Simulation summary

Q: What does r²SCAN give for Pd at the coincidence interface of Cu(111) with O-terminated α-quartz SiO2(0001) (most stable site, one solute atom per 0.66 nm², matched at 4:1 surface cells, rotated by 0°, SiO2 strained by 2.8% and 2.8%) (remark: an idealized interface, with no sites tried inside the SiO2)?
A: The distance from the Pd solute to the nearest Cu atom is 2.51 Å, the distance from the Pd solute to the nearest O atom is 3.12 Å, the Bader charge on the Pd solute atom is -0.38 e and the V_Voronoi of the Pd solute is 13.8 Å^3.

Task: estimate the r²SCAN result for Pd at the Cu(111)/Ta2N(0001) coincidence interface (trigonal Ta2N, Ta-terminated) (most stable site, one solute atom per 0.72 nm², matched at 13:9 surface cells, rotated by 13.9°, Ta2N strained by -1.2% and -1.2%) (remark: an idealized interface, with no sites tried inside the Ta2N).
Answer: distance from the Pd solute to the nearest Cu atom 2.57 Å, Bader charge on the Pd solute atom -0.42 e and V_Voronoi of the Pd solute 12.3 Å^3

Q: What does r²SCAN give for Pd at the Σ13 (320)[001] symmetric tilt grain boundary in fcc Cu (most stable site, one solute atom per 0.69 nm²)?
A: The distance from the Pd solute to the nearest Cu atom is 2.68 Å, the Bader charge on the Pd solute atom is -0.34 e and the V_Voronoi of the Pd solute is 13.9 Å^3.